Calculated properties

formula, symmetry, case, functional, result, measured
Ga2Te5, I4/m, ε_biax = +1.2% in the (001) plane, r2SCAN, strain normal to the (001) plane -0.298 %, -
Hf2In2N, R-3m, -, PBEsol, volume 18.2 Å³ per atom, -
rutile GeO2, -, "+2% uniaxial deformation along [110], cell otherwise fixed", HSE06, computed band gap 3.55 eV, "unstrained GeO2 (rutile, P42/mnm): optical gap = 5.35 eV (direct-allowed transition)"
MgNb2Ni3, P4/mmm, -, MGGAC, computed band gap 0.00 eV, -